First-principles data

gas-phase reaction [InH2(NEtMe)]2 → 2 InH2(NEtMe); a collision-limit estimate on ωB97M-V//PBE0-D3(BJ) (remark: not checked against measurements); log10(k∞,max/s⁻¹) at 200 °C -2.4; log10(k∞,max/s⁻¹) at 300 °C 1.5; log10(k∞,max/s⁻¹) at 400 °C 4.2
C (Fd-3m, no. 227), substitutional titanium, charge-state-specific ground-state geometry; r2SCAN (remark: one charge would lose its carrier to a band); (+/0) donor level above the valence band -0.29 eV; d(E_T − E_V)/dp, +1/0 level 0 meV/GPa; linear pressure coefficient of E_CBM − ε(+1/0) 6 meV/GPa
4H-SiC, carbon monovacancy, 4H polytype, charge -1, spin 1/2, on the quasi-cubic site of C, about Cs symmetry, nucleus: C with 4 Si at 1.87 to 1.95 Å, 3.54 Å from the atom with the most spin, mean of 2 alike; HSE06; isotropic ¹³C hyperfine coupling constant 21.7 MHz; b(¹³C) (where A∥ = a + 2b) 3.22 MHz; atomic spin population (Voronoi partitioning) 0.032 electrons; s-orbital spin population in the atom's PAW sphere 0.004 electrons; l = 1 component of the spin population in the atom's PAW sphere 0.017 electrons
α-Al2O3 (R-3c), Si on Al's site next to a vacancy of O, in its lowest form at each charge; HSE06 (remark: not checked against measurements); (+/-) transition level above the valence band 6.31 eV; d(E_T − E_V)/dp, +1/-1 level 32 meV/GPa; linear pressure coefficient of E_CBM − ε(+1/-1) 19 meV/GPa
reaction Ti(N(CH3)2)3Cp(g) + Si2H6(g) → TiSi2(s) + 3 CH3NCH2(g) + 5/2 C2H4(g) + 2 H2(g); r2SCAN+rVV10//rev-vdW-DF2 (remark: this method missed its lab check, putting depositions too far uphill); electronic energy change of the reaction, ΔE 4.19 eV; reaction Gibbs energy at 200 °C with all gaseous species at partial pressures of 1 bar 0.08 eV; reaction Gibbs energy at 300 °C with all gaseous species at partial pressures of 1 bar -0.71 eV; reaction Gibbs energy at 400 °C with all gaseous species at partial pressures of 1 bar -1.50 eV
polar orthorhombic ZrO2 (space group 29) with cation-site Mg at 3.12% and compensating O vacancies on 1.56% of the O sublattice, epitaxially strained to the (111) plane of the polar phase at -2% biaxial strain, in its own lowest-energy orientation, single Zr31MgO63 SQS; r2SCAN+rVV10 (remark: not checked against measurements); shortest cell edge in the pseudocubic setting 5.032 Å; b_pc (a_pc ≤ b_pc ≤ c_pc) 5.060 Å; longest pseudocubic axis 5.217 Å
first transition state in the aqueous cleavage of the Si-O bond of SiH-O at a corner of the cage Si4O6, whose other corners bear H (a cluster model of hydrogen silsesquioxane) by acid hydrolysis with H3O⁺, 3 further explicit waters, etchant at 1 mol/L, associative path; at this point: Si-O forms; B3LYP-D4/C-PCM; Si–O_LG distance (LG: leaving group) 1.668 Å; absolute value of the imaginary frequency 60 1/cm; forming Si–O bond distance 2.473 Å; angle between the incoming and leaving groups at the reaction center 79 deg
wurtzite GaN (P63mc, no. 186), silicon on the nitrogen site, M_tot = 2 μ_B at q = +1, M_tot = 1 μ_B at q = 0; r2SCAN (remark: one charge is never the lowest (negative U); the same atoms are lower as another defect; the carrier changes its orbital on the way; such barriers missed their lab check, and real ones can be far lower); Marcus activation energy for electron capture by the defect in charge state +1 0.78 eV; hole capture barrier from Marcus theory (initial charge state 0) 0.03 eV
cerium-doped tetragonal-phase HfO2 (P42/nmc), doping level 6.25% of cation sites, epitaxially strained to the (111) plane of the polar phase at -2% biaxial strain, in its own lowest-energy orientation, single Hf30Ce2O64 SQS; r2SCAN+rVV10 (remark: the tetragonal cell is distorted, and is tetragonal only on average); cell volume divided by the number of cation sites 34.48 Å^3; average biaxial film stress σ_f (compressive negative) 2.8 GPa
[In(C3H4N2)(H2O)5]³⁺ + C3H4N2 ⇌ [In(C3H4N2)2(H2O)4]³⁺ + H2O in water, ligand, in any protonation state: pyrazole; ωB97M-V/SMD//B3LYP-D4 with no outer waters (remark: this method missed its lab check; the method's mean absolute error on like measurements is 8.1 log units; a structure keeps a stray imaginary mode); base-10 logarithm of the binding constant K at 25 °C 3.1; standard Gibbs free energy of reaction at 25 °C -17.4 kJ/mol
tetragonal (P42/nmc) HfO2, clamped to the polar phase's (101) plane at -2% biaxial strain, in its own lowest orientation; HSE06 on r2SCAN+rVV10 geometries (remark: not checked against measurements); E_HOMO − E_HOMO(polar Pca2_1 film), anion-aligned -0.07 eV; conduction band edge relative to that of the polar Pca21 film, with levels aligned at the anions 0.13 eV
gas-phase dissociation AlMe(OSiMe3) → Al(OSiMe3) + CH3; r2SCAN-D4//ωB97X-D3(BJ) (remark: not checked against measurements); bond dissociation energy at 0 K 1.50 eV
an isolated pair of neutral Mg and Co atoms, lowest electronic state found, classical scattering by the repulsive part of the potential, by centre-of-mass energy; scalar-relativistic ωB97M-V (remark: not checked against measurements); σ_MT(E = 100 eV) 2.79 Å²; σ_MT(E = 300 eV) 1.63 Å²; σ_MT(E = 1000 eV) 0.764 Å²; σ_MT(E = 3000 eV) 0.351 Å²
(V, N) co-doped rutile TiO2 with 2 V replacing Ti and 2 N replacing O in 8 formula units, minimum-energy configuration among those tried, relaxed to σ = 0, SG P1, ideal rutile axes a ≤ b, one domain, 0 K, constant strain; LDA (remark: the same calculation in r2SCAN+rVV10 missed its lab check; the cell is polar, so this may be a frozen ferroelectric's response; undoped rutile TiO2 comes out much too soft); average total (electronic + ionic) dielectric constant 79.5; static dielectric tensor component ε_aa 75.4; static permittivity in the b direction 70.0; static relative permittivity along the c axis 92.9
elementary step Mo(CH2CHCHCH)* + * → Mo* + CH2CHCHCH* on Mo(110); rev-vdW-DF2 (remark: this method puts whole depositions too far uphill); reaction energy relative to isolated adsorbed species, without coadsorbate interactions -0.06 eV
an O vacancy with added 2 H near the interface of Si4O5N2 on Si(001), 0.3 Å into the amorphous Si4O5N2 from interface 1; TASK (remark: one site in one model; one charge is only metastable; the passivant doesn't stay bonded at the defect; the same calculation in HSE06 missed its lab check); thermodynamic charge-state transition energy (+2/+1) from the top of the silicon valence band -0.05 eV; thermodynamic charge-state transition energy (+2/0) from the top of the silicon valence band -1.33 eV; thermodynamic charge-state transition energy (+1/0) from the top of the silicon valence band -2.61 eV
gas-phase protolysis Ir(acac)(CO)2 + HCl → IrCl(CO)2 + Hacac, Hacac: acetylacetone (enol), acac: acetylacetonate; r2SCAN-D4//ωB97X-D3(BJ) (remark: the same calculation in ωB97M-V missed its lab check on activation energies; the saddle lies below the separated products); activation enthalpy at 298 K relative to the separated reactants on the singlet surface 59.2 kJ/mol
clean TiN(100), reaction Hf(NMe2)4 → C8H23HfN4* + H* (by C-H scission, on the surface's metal atoms; Hf(NMe2)4 = tetrakis(dimethylamido)hafnium) at a full inhibitor layer of pyridine (bound by pyridine → C5H4N* + ½ H2; 4.5 per nm²), less one molecule per cell,, surface cell area 1.78 nm²; optB88-vdW//r2SCAN+rVV10 (remark: not checked against measurements; a higher saddle may lie on the way; its electronic state is in doubt); transition-state energy relative to the adsorbed state 2.39 eV
step from cyclo[CCH2CH2CHCHCH2CH2CH]* and O* (initial state) to cyclo[CCH2CH2CHCHCHCH2CH]* and OH* (final state) on the Rh(211) facet; rev-vdW-DF2 (remark: a lower path, on which other bonds change too, may exist); C-H bond length in the transition state (breaking bond) 1.37 Å; H–O distance in the transition state, forming bond 1.24 Å; transition-state imaginary-mode wavenumber with immobile slab atoms, sign dropped 1444 1/cm; net adsorbate charge at the transition state from Bader analysis -0.80 e; ZPVE correction to the forward barrier height -0.14 eV
a-Si3N4 with 4.3 NH2/nm² and 4.3 NH/nm², reaction N-H* + Ru(EtCp)(dmpd) → N-Ru(EtCp)* + Hdmpd (Ru(EtCp)(dmpd) = (2,4-dimethylpentadienyl)(ethylcyclopentadienyl)ruthenium) at a full inhibitor layer of acetylacetone (enol) (bound by Hacac + NH2* → C5H7O2* + NH3; 3.4 per nm²), less one molecule per cell,, surface cell area 1.16 nm²; optB88-vdW//r2SCAN+rVV10 (remark: not checked against measurements; a higher saddle may lie on the way; from a constrained structure, not a true saddle; its edge-sharing tetrahedra may be unusually reactive; one patch of a glass that a learned potential made; the constraint may raise the top; the slab has a lower form); transition-state energy referenced to the reactants at infinite separation 1.66 eV; transition-state destabilization by the inhibitor (positive if raised), inhibited minus uninhibited surface at their respective best sites 1.60 eV
amorphous Ga-Zn mixed oxide with a molar Ga-to-Zn ratio of 1:1, O atom (neighbours Ga at 1.83 Å (which has 3 O), Zn at 1.97 Å (4 O), Ga at 2.11 Å (5 O); 2.0 Å from the defect) at an O vacancy holding one H (charge 0; as H on metal; the missing O was bonded to 2 Ga and 2 Zn; nearest metals Zn at 1.9 Å, Zn at 2.0 Å, Ga at 2.4 Å, Ga at 2.4 Å and Zn at 3.1 Å); r2SCAN (remark: not checked against measurements; a learned potential made the glass; this form is never the stable one in HSE06); Fermi contact coupling A_iso of ¹⁷O -86.0 MHz; smallest-magnitude principal value of the ¹⁷O hyperfine tensor -63.0 MHz; intermediate-magnitude principal component of the oxygen-17 hyperfine interaction -64.0 MHz; oxygen-17 principal hyperfine parameter A of largest magnitude -131 MHz
Sr substituting for Hf at the 180° domain wall on (010) in ferroelectric orthorhombic (Pca2_1) HfO2, tetragonal mode preserved across the wall, polar layers in registry, charge state -2, defect at (0, 0, 0) in the nonpolar parent cell, one defect per 53 Å² of wall; r2SCAN+rVV10; shortest Sr bond length at the most stable site at the domain wall 2.26 Å; Bader charge of Sr at its most stable site at the domain wall 1.59 e; shortest Sr bond length in the preferred domain 2.26 Å; Bader charge of Sr in its preferred domain 1.58 e
gas-phase reaction PH2(iBu) → PH2 + iBu; ωB97M-V//PBE0-D3(BJ); enthalpy of bond dissociation at 298 K 296.6 kJ/mol; reaction Gibbs free energy at 298 K and 1 bar 245 kJ/mol; reaction Gibbs free energy at 500 K and 1 bar 208 kJ/mol; reaction Gibbs free energy at 700 K and 1 bar 172 kJ/mol
amorphous In-Ga-Zn oxide (In:Ga:Zn = 2:2:1), O atom (bonded to 1 In and 2 Ga; 3.63 Å from the defect) at interstitial H (charge -1; as H on metal; nearest metals Ga at 1.8 Å, Zn at 1.9 Å, In at 2.0 Å, Ga at 3.3 Å and Zn at 3.7 Å); HSE06 on r2SCAN geometries (remark: such values missed their lab check; a learned potential made the glass; usually not the lowest form at this charge); nuclear quadrupole coupling constant C_Q of ¹⁷O 3.89 MHz
clean Pt(111) surface, reaction Ru(chd)(CO)3 → C9H7O3Ru* + H* (by C-H scission; Ru(chd)(CO)3 = tricarbonyl(1,3-cyclohexadiene)ruthenium), surface cell area 1.07 nm²; r2SCAN+rVV10 (remark: this method missed its lab check on barriers; its electronic state is in doubt); transition-state energy referenced to the reactants at infinite separation -2.59 eV
hafnium-doped wurtzite Al0.67Sc0.33N (6.25% of the cation sites) with 2.08% compensating cation vacancies, no applied stress, one SQS realization with cell contents Al28Sc16Hf3N48; r2SCAN+rVV10; piezoelectrically stiffened longitudinal sound velocity along the c axis 7.90 km/s
hydrogenated amorphous silicon-carbon alloy (a-SiC:H) with 42 at.% H (model composition Si40C44H60), reaction Si-Si + H2O → Si-OH + H-Si of one molecule with one Si-Si bond, for one 2.4 Å bond taken as typical, with Si (coordinated to 3 C and 1 Si, at 89°, 111° and 119° to the bond) displaced from the attacked Si (coordinated to 1 H, 1 C and 2 Si); r2SCAN+rVV10 (remark: not checked against measurements; the glass is a bond-switching model); energy of the pre-reaction complex relative to the gas-phase molecule and the bare glass -0.52 eV
low-density a-InGaZnO4 model with ρ = 5.53 g·cm⁻³, O atom (bonded to 2 In, 1 Ga and 1 Zn; 3.53 Å from the defect) at an O vacancy holding one H (charge -1; as H on metal; the missing O was bonded to 2 In and 1 Ga; nearest metals In at 1.4 Å, In at 2.1 Å, Ga at 2.7 Å, Ga at 3.2 Å and Zn at 3.2 Å); r2SCAN (remark: not checked against measurements; a learned potential made the glass; it may ionize in a larger cell; metals trap two of the electrons, and in HSE06 such forms are almost never as stable as charge +1; without the cell's charged background, about 0.2 eV higher per unit of positive charge; with the core hole its sign may differ); O 1s binding energy shift in the initial-state approximation, relative to the O mean in the pristine film 0.30 eV; initial-state O 1s core-level binding energy shift relative to the same atom in the defect-free structure -0.20 eV
the reaction Ni(iPr-dad)2(g) + 2 SiH3Cl(g) → NiSi(s) + 10/3 CH3CHCH2(g) + SiCl2(g) + 2 CH3CN(g) + 2 HCN(g) + 5 H2(g), iPr-dad: 1,4-diisopropyl-1,4-diazabutadiene; ωB97M(2) with measured sublimation enthalpies and rev-vdW-DF2's formation energy of the solid (remark: the same calculation in ωB97M-V missed its lab check); enthalpy of reaction at 298 K 5.42 eV
InN (P63mc, no. 186), (10-10) IDB*, 2% biaxial tensile strain in the plane, periodic repeat of 30 Å; HSE06 on r2SCAN geometries (remark: not checked against measurements; a shift away from the gap comes only from the repetition); calculated bandgap narrowing -0.020 eV; ΔE_v relative to the perfect crystal 0.001 eV; conduction band offset relative to the perfect crystal (positive upward) 0.021 eV
gas-phase dissociative electron attachment e⁻ + iPr-amd → (CH3)2CHNC(CH3)N⁻ + iPr, parent molecule: the neutral radical of the N,N'-diisopropylacetamidinato ligand; ωB97M-V//ωB97X-D3(BJ) (remark: not checked against measurements); thermochemical threshold at 0 K 1.27 eV
aqueous [Mn(OH)3(H2O)]⁻ ion, distorted tetrahedral, sextet; B3LYP-D4/C-PCM with no outer waters; max. harmonic vib. freq. 3828 1/cm